anatase titanium dioxide (space group I41/amd, No. 141), O-site N (NO), net spin 1 μB at charge +4 and 2 μB at charge +3, in a metastable form at charge +4 | DD-r2SCAN (remark: it has rearranged away from the named sites; one charge is never the lowest (negative U); one vibration describes it poorly; the host also self-traps holes; from an extrapolated curve; such barriers missed their lab check, and real ones can be far lower) | Marcus capture barrier (hole capture at charge +3): 0.04 eV
unmodified cobalt (0001), ordered monolayer of the phosphonic acid C18H39O3P (R-PO(OH)2 → RPO3* + H2, R = octadecyl), 4.76 molecules per nm², 1 per cell | optB88-vdW on rev-vdW-DF2 geometries (remark: not checked against measurements; noisy by about 0.05 eV) | work function of the uncoated surface: 5.23 eV
monoclinic P21/c HfO2 co-doped with Si (3.12%) and Ce (3.12%) on the cation sublattice, stress-free, one quasi-random Hf30SiCeO64 cell | LDA (remark: not checked against measurements) | shortest edge of the pseudocubic cell: 5.052 Å | middle edge of the pseudocubic cell: 5.117 Å | longest edge of the pseudocubic cell: 5.248 Å
clean Ge(001)-(2×1), reaction H2S(g) → SH* + H* (dissociative adsorption) at the two atoms of one dimer (bare Ge and bare Ge), 2.56 nm² cell | RPBE//r2SCAN+rVV10 (remark: r2SCAN+rVV10 missed its lab check on barriers) | activation barrier (from the adsorbed state): 0.38 eV | transition-state energy (relative to the separated reactants): 0.12 eV | reverse barrier: 1.14 eV
interstitial O beneath the TiN(100) surface, the most weakly bound atom of an adsorbed layer of 5.6 O atoms/nm² (4 per cell), with the others left on the surface, most stable site up to 2.15 Å deep | BEEF-vdW on rescaled rev-vdW-DF2 geometries (remark: the same calculation in rev-vdW-DF2 missed its lab check on pure metals; a host atom moved far off its site; reference state: metastable, as a structure with a displaced host atom lies lower) | energy relative to O on the surface: 2.51 eV
Ru replacing Si at the (211) twin in C11b-structured MoSi2, substituting on the most open Si site, one solute atom per 0.85 nm² | r2SCAN (remark: not checked against measurements; may not be fully relaxed) | segregation energy from a substitutional site in bulk MoSi2 (negative if bound): -2.59 eV
non-crystalline In-Zn oxide of metal composition In:Zn = 1:3, O atom (bonded to 1 In and 3 Zn; 3.49 Å from the defect) at an O vacancy holding one H (charge -1; as H on metal; the missing O was bonded to 1 In and 3 Zn; nearest metals Zn at 1.5 Å, Zn at 1.9 Å, In at 2.2 Å, Zn at 2.7 Å and Zn at 2.9 Å) | HSE06 on r2SCAN geometries (remark: such values missed their lab check; a learned potential made the glass; it may ionize in a larger cell; metals trap two of the electrons, and in HSE06 such forms are almost never as stable as charge +1) | quadrupole coupling C_Q of ¹⁷O: 1.09 MHz
α-cristobalite SiO2(101) slab with single (Q3) silanols at a coverage of 4.9 nm⁻², C atom (in a molecule with no bond to the surface; bonded to H and 2 C; one of 2 alike) of intact adsorbed Ni(acac)2, coverage 0.61 per nm² | r2SCAN on r2SCAN+rVV10 geometries | Bader charge of C (ground state): 0.13 e | Bader charge of C (with the core hole, counting its charge): -1.26 e | adsorbate's gain of Bader electrons with the core hole (which overstates the charge transfer): 0.08 | range of the initial-state C 1s shifts over the like atoms (highest less lowest): 0.27 eV
(001)Si/SiO2 structure, Si atom (bonded to 1 H at 1.51 Å and 3 Si at 2.32 to 2.35 Å; bonded to the added H; 2.2 Å into the Si from the interface) at In on Si's site with added H (charge 0; 3.2 Å into the Si from the interface) in a stack | r2SCAN ΔSCF on HSE06 geometries (remark: atoms' shifts narrowly missed their lab check; one small model of the interface; the frozen core made Si's shifts 12% too large in test molecules) | core-level Si 2p binding-energy shift (relative to the same atom without the defect): 0.37 eV
2H-molybdenum ditelluride, Ru at an interstitial site (Ru_i) | r2SCAN+rVV10 | distance from the Ru atom to its nearest neighbour, Mo (charge +1): 2.59 Å | distance from the Ru atom to its nearest neighbour, Mo (charge -1): 2.41 Å | distance from the Ru atom to its nearest neighbour, Mo (charge -2): 2.38 Å
H-covered AlN(000-1), reaction GeH4(g) + H* → GeH3* + H2(g) (exchange with a surface group; the molecule's Ge atom gives one of its own H atoms to the leaving group, and takes the surface's) at a surface N atom, H on three top atoms in four, 1.00 nm² cell | r2SCAN+rVV10 (remark: not checked against measurements; a lower path may exist) | activation barrier (from an intermediate): 3.01 eV | transition-state energy (relative to the separated reactants): 2.41 eV | reverse barrier (from the adsorbed products): 2.50 eV
Mo(110) (clean surface), surface Mo atom (bonded to 10 Mo, and to F of the adsorbate; 0.1 Å above the adsorbate-free surface's top heavy atom) beside intact adsorbed SiMe3F, coverage 0.89 per nm² | PBEsol ΔSCF on r2SCAN+rVV10 geometries (remark: its lab check passed, but had no case like this; at best metastable, as a reacted form is lower) | core-level Mo 3d5/2 binding energy (from the Fermi level, calibrated to one measured line): 227.83 eV | core-level Mo 3d5/2 binding-energy shift (relative to the substrate's own line): -0.07 eV
non-crystalline In-Zn oxide of metal composition In:Zn = 1:2, Zn atom (neighbours O at 1.93, 1.97, 1.98 and 2.13 Å; nearest metal Zn at 2.78 Å; 2.7 Å from the defect) at interstitial H (charge +1; as a hydroxyl; nearest metals Zn at 2.5 Å, Zn at 2.5 Å, Zn at 2.7 Å, Zn at 2.7 Å and In at 2.8 Å) | LAK ΔSCF on r2SCAN geometries (remark: not checked against measurements; a learned potential made the glass; without the cell's charged background, about 0.2 eV higher per unit of positive charge) | core-level Zn 2p binding-energy shift (relative to its element's mean in the defect-free film): 0.40 eV
6-layer MoS2 in the AbA/BcB/AbA/BcB/CaC/AbA stacking order, sites lettered from the bottom, anions in capitals | r2SCAN+rVV10 | lattice constant (fixed at the lone layer's): 3.171 Å | electrostatic potential step (vacuum above minus below): -167.1 mV | out-of-plane 2D polarization (positive upward): -1.48 pC/m
m-zirconia, Zr-site Os (OsZr), charge -3, spin 1/2, about C1 symmetry, nucleus: Zr with 7 O at 2.10 to 2.25 Å, 2.9 Å from the atom with the most spin | DD-PBE0 on HSE06 geometries (remark: not checked against measurements; this charge is never the stable one) | quadrupole coupling eQVzz/h of ⁹¹Zr: -27.6 MHz
non-crystalline In-Ga oxide of metal composition In:Ga = 1:2, Ga atom (neighbours O at 1.83, 1.83 and 1.84 Å; H at 1.60 Å; nearest metal Ga at 3.10 Å; 1.6 Å from the defect) at an O vacancy holding one H (charge +1; as H on metal; the missing O was bonded to 1 In and 2 Ga; nearest metals Ga at 1.7 Å, In at 2.0 Å, Ga at 2.6 Å, Ga at 3.3 Å and In at 3.4 Å) | HSE06 ΔSCF on r2SCAN geometries (remark: not checked against measurements; a learned potential made the glass; without the cell's charged background, about 0.2 eV higher per unit of positive charge) | core-level Ga 2p binding-energy shift (relative to its element's mean in the defect-free film): 0.10 eV
gaseous MoCp(NO), name: (cyclopentadienyl)(nitrosyl)molybdenum | binary-encounter-Bethe (BEB) theory on G0W0 levels//ωB97X-D3(BJ) (remark: not checked against measurements; a ground state's spin is unsure; spin-contaminated) | total electron-impact ionization cross section at 8 eV: 0.284 Å² | total electron-impact ionization cross section at 10 eV: 1.48 Å² | total electron-impact ionization cross section at 12 eV: 3.05 Å² | total electron-impact ionization cross section at 15 eV: 5.47 Å² | total electron-impact ionization cross section at 20 eV: 9.95 Å² | total electron-impact ionization cross section at 30 eV: 16.2 Å²
As dangling bond (backed by two Ga and one Al) with S in place of the As near the interface of Al2O3 on As-terminated GaAs(001), 1.0 Å into the GaAs from interface 2, the lower As-terminated (001) face of GaAs against Al2O3 | HSE06 (remark: one site in one model) | net spin moment (charge state 0): 0.00 μB | length of the S atom's shortest bond, to Ga (charge state 0): 2.279 Å | intrinsic atomic orbital (IAO) charge of the S atom (charge state 0): -0.37 e
palladium monosilicide (space group Pnma, No. 62), substrate-free layer, 1.68 nm thick, parallel to the (100) plane, 24 atomic layers, both faces Si-terminated and cut 0.97 Å above the next Pd layer, 300 K, current along [010] | PBEsol on rescaled r2SCAN geometries (remark: not checked against measurements) | ballistic conductance per width (Fermi level shifted by -0.2 eV): 9.57 G₀/nm | ballistic conductance per width (Fermi level shifted by -0.1 eV): 8.87 G₀/nm | ballistic conductance per width (Fermi level shifted by +0.1 eV): 8.54 G₀/nm | ballistic conductance per width (Fermi level shifted by +0.2 eV): 8.58 G₀/nm
[Mg(C2O4)(H2O)4] = [Mg(C2O4)(OH)(H2O)3]⁻ + H⁺ in aqueous solution, ligand, in any protonation state: oxalate | r2SCAN-D4/SMD//B3LYP-D4 with 12 explicit outer waters (remark: the same calculation in ωB97M-V/SMD missed its lab check; the method's mean absolute error on like measurements is 2.6 log units) | pKa at 25 °C: 9.9
the gas-phase oxidative addition CuI + H2O → CuH(OH)I | CCSD(T)//ωB97X-D3(BJ) (remark: the same calculation in ωB97M-V missed its lab check on activation energies; a large T1 diagnostic; part of the path wasn't followed, so the barrier may be higher; its basis overbinds saddles with such heavy atoms, so the barrier is probably too low) | activation enthalpy at 298 K (from separated reactants, triplet path): 302.8 kJ/mol
hexagonal gallium nitride, Mn-Zn pair (MnGa–ZnGa), charge -1, spin 2, about Cs symmetry, nucleus: Zn with 4 N at 2.02 to 2.09 Å, part of the defect, 3.11 Å from the atom with the most spin | PBEsol on HSE06 geometries (remark: the isotropic part lacks core polarization) | isotropic ⁶⁷Zn hyperfine coupling a: 2.45 MHz | axial ⁶⁷Zn hyperfine coupling b (A∥ = a + 2b): -0.10 MHz
the aqueous cleavage of the Si-O bond of SiF-O at a bridgehead of the cage Si(OSiH2O)3SiH (a cluster model of SiO2) by HF2⁻, 3 further explicit waters, etchant at 1 mol/L, an alternative to the lowest path found, associative path | r2SCAN-D4/SMD//B3LYP-D4 (remark: this method missed its lab check) | Gibbs energy barrier at 25 °C (largest rise from the reactants or any minimum reached first): 43.5 kJ/mol
barium titanate (space group P4mm, No. 99), tetragonal perovskite structure, in shear on (010) along [101], other stresses relaxed | RPBE (remark: in r2SCAN the structure is unstable, or nearly so, even before it's strained; the structure may change to another form before the highest stress) | true shear stress (at 1.92% shear strain): 0.42 GPa | true shear stress (at 2.4% shear strain): 0.76 GPa | true shear stress (at 3.5% shear strain): 1.49 GPa | true shear stress (at 5.2% shear strain): 2.53 GPa | true shear stress (at 7% shear strain): 3.35 GPa | true shear stress (at 8.8% shear strain): 3.81 GPa